1. AcOsO4 (#36): r2SCAN density 9.73 g/cm³, cohesive energy 6.14 eV/atom